Simulation summary

crystal, space group, theory, result
intermetallic MnFe3Ga4, No. 123, MACE-MPA-0 (machine-learned potential), V/N 12.8 Å³ per atom
lanthanum cobalt boride (LaCo2B2), No. 139, SCAN, D(E) averaged from about 0.2 eV below to about 0.2 eV above EF 0.407 states/eV per atom